bare Ge(100), with buckled dimers (p(2×2)), surface Ge atom (bonded to 3 Ge, and to Al of the adsorbate; 0.2 Å below the adsorbate-free surface's top heavy atom; one of 2 alike) beside reacted AlMe2Cl (split into CH3AlCl (on Ge) and CH3 (on Ge)), coverage 0.78 per nm²
functional: r²SCAN ΔSCF on r²SCAN+rVV10 geometries
remark: its lab check passed, but had no case like this; a 3p hole stands in for the 3d one; other products may be lower
EB(Ge 3d5/2) (adsorbate-free surface E_vac = 0, calibrated to one experimental line): 33.24 eV
Ge 3d5/2 binding energy shift relative to the substrate peak: -0.56 eV
Ge 3d5/2 BE shift from the substrate line (initial-state part only): -0.59 eV
final-state (screening) contribution to the Ge 3d5/2 binding energy shift from the substrate line: 0.03 eV